## tetragonal Li2PbGeS4 in I-42m, under uniaxial strain of +2.4% in the [001] direction
DFT (r2SCAN) results
lowest q = 0 optical phonon frequency ν_opt (minus sign if imaginary): 12.71 cm⁻¹
average high-frequency dielectric constant: 6.648
directionally averaged long-wavelength refractive index: 2.578
birefringence (n_e − n_o): -0.027

## tetragonal GeSi7 in P-4m2
r2SCAN+rVV10 results
atomic volume: 20.3 Å³ per atom

## monoclinic CaMnSe2O8 in C2/m
CHGNet 0.3.0 (machine-learned potential) results
remark: without LO-TO splitting
top zone-centre optical mode: 806 cm⁻¹

## tetragonal MgSc3Mn2 in P4/mmm
DFT (PBEsol) results
atomic volume: 18.1 Å³ per atom

## rhombohedral Ga5B3P8 in R3m
DFT (PBEsol) results
electron band mass: 0.35 m_e

## tetragonal BaMgSiSn2 in I-4m2
TASK results
average DOS within approximately ±0.2 eV of the Fermi level: 0.221 states/eV per atom

## tetragonal K2Cs2SSe in P4mm
AK13 results
average high-frequency dielectric constant: 2.870
strong-absorption onset (α = 10 μm⁻¹): 5.066 eV
reflectivity R(λ = 589 nm): 7.099 %
optical constant n at 589 nm: 1.726
extinction coefficient κ (λ = 589 nm): 0.000
optical constant n at 193 nm: 2.442

## orthorhombic CsPbBr3 in Pnma, +0.8% uniaxial strain along [010]
WC results
theoretical bandgap energy: 2.80 eV